DFT results

With r2SCAN meta-GGA, we obtain for BiMg2VO6 (Cmcm, orthorhombic) a magnetic moment of 0.00 Bohr magnetons per atom.